Calculated properties

Formula & Symmetry & System & Theory & Remark & Result \\
\hline
low-density a-InGaZnO$_4$ (ρ = 4.75 g/cm³) & - & O atom (neighbours Zn at 1.92 Å (which has 4 O), In at 2.09 Å (4 O), In at 2.45 Å (6 O), In at 2.48 Å (5 O); 2.73 Å from the defect) at an O vacancy (charge +2; the missing O was bonded to 2 In and 1 Zn; nearest metals In at 2.2 Å, Zn at 2.3 Å, In at 2.4 Å, Ga at 3.2 Å and In at 3.5 Å) & DFT (r2SCAN) & such values missed their lab check; a learned potential made the glass; includes a lasting rearrangement of the glass & oxygen-17 quadrupolar coupling C_Q 6.25 MHz; asymmetry parameter η of the electric field gradient tensor 0.67 \\
α-quartz silica & P3$_2$21 & vacancy-Al pair (v$_{O}$–Al$_{Si}$), most stable configuration of each charge state & DD-r2SCAN & not checked against measurements & relaxation volume for q = +1, E$_F$ at the VBM 5.3 Å^3; Ω$_{rel}$ for q = +1 with E$_F$ at the conduction-band minimum 26.0 Å^3; biaxial strain coefficient of the formation energy ((001) plane, tensile strain positive) in charge state +1, Fermi energy at the valence-band maximum -20 meV/%; strain derivative of the defect formation energy for uniaxial stress along [100] (tensile strain positive), charge state +1, E$_F$ at the VBM, minimum over defect orientations -29 meV/%; formation energy change per unit tensile strain under [100] uniaxial stress, highest value over orientations, q = +1, E$_F$ at the valence band maximum 7 meV/% \\